Computed values

RPBE//r2SCAN+rVV10 run on fully Si–OH terminated 4H-SiC(0001) (one OH per top Si) after F replaces 6.1 × 10¹⁴ OH per cm², removal of one surface atom as CF4(g), simulation cell with a 0.98 nm² cross-section parallel to the surface (remark: not checked against measurements; an upper bound; on the hexagonally stacked one of this polytype's two terraces; the starting surface has a lower form) finished: removal energy (at the easiest site found, with any ligands taken from the surface) = 14.29 eV
HSE06//r2SCAN+rVV10 run on initially bare Si0.5Ge0.5(100), with buckled dimers (p(2×2)), after adsorbing 1.6 F per nm², removal of one surface atom as SiF(g), simulation cell with a 1.23 nm² cross-section parallel to the surface (remark: not checked against measurements; an upper bound; one random arrangement of the alloy) finished: removal energy (at the easiest site found, with any ligands taken from the surface) = 4.71 eV
HSE06//r2SCAN+rVV10 run on O-adsorbed diamond(100) (θ = 7.9 O/nm², clean starting surface: 2×1, symmetric dimers), removal of one surface atom as C(g), simulation cell with a 1.01 nm² cross-section parallel to the surface (remark: not checked against measurements; a rebuilt layer, which a real surface needn't reach; an upper bound; r2SCAN+rVV10's magnetism here may be an artefact) finished: removal energy (at the easiest site found, with any ligands taken from the surface) = 11.55 eV
rev-vdW-DF2//r2SCAN+rVV10 run on bare buckled-dimer Si(100), p(2×2) cell, following HBr adsorption to 3.4 × 10¹⁴ molecules cm⁻², removal of one surface atom as SiBr2(g), simulation cell with a 1.18 nm² cross-section parallel to the surface (remark: not checked against measurements; an upper bound) finished: removal energy (at the easiest site found, with any ligands taken from the surface) = 5.43 eV